Computed values

With B3LYP-D4/C-PCM, we obtain for the transition state in the aqueous oxidation of the Ge-Ge bond of GeH2(GeH3)-GeH3 (a cluster model of germanium) by HO2⁻ (4 further explicit waters, etchant at 1 mol/L, one-step oxidation; at this point: 2 Ge-O bonds form, Ge-Ge breaks, O-O breaks and H transfer) a Ge-Ge distance (bond to the leaving group) of 2.580 Å, a magnitude of the imaginary frequency of 499 cm-1, a Ge-O distance (forming bond) of 2.229 Å and an angle between the forming bond and the bond to the leaving group of 54 degrees. With B3LYP-D4/C-PCM, we obtain for the third transition state in the aqueous cleavage of the Ge-Ge bond of GeH(GeH3)(OH)-GeH3 (a cluster model of germanium) by NH2O⁻ (3 further explicit waters, etchant at 1 mol/L, associative path; at this point: H transfer) a Ge-Ge distance (bond to the leaving group) of 4.233 Å and a magnitude of the imaginary frequency of 1394 cm-1.